Simulation summary

Formula  Space group  Case  Functional  Remark  Result  observed
ordered Ga0.5In0.5As0.5Sb0.5  R3m, no. 160  uniaxially strained by +4.5% along [0001]  vdW-DF-cx  without LO-TO splitting  highest zone-center phonon frequency 220 cm⁻¹  -
C6 Si5 Ti1  P3m1, no. 156  uniaxially strained by -0.5% along [11-20]  PBEsol  -  lattice constant a 3.111 Å; lattice constant c 15.46 Å; density 3.346 g/cm³; mean distance to the nearest neighbour 1.899 Å; shortest distance from Ti to its first shell of neighbours 1.977 Å; longest distance from Ti to its first shell of neighbours 2.060 Å  -
Mg1 O6 Zn5  R3, no. 146  -  PBEsol  -  formation energy -1.70 eV per atom  -
Hf1 O2  P42/nmc, no. 137  -  HSE03  -  calculated band gap 6.08 eV  Hf1 O2 (phase not stated): band gap = 5.6 eV (approximate, gate dielectric)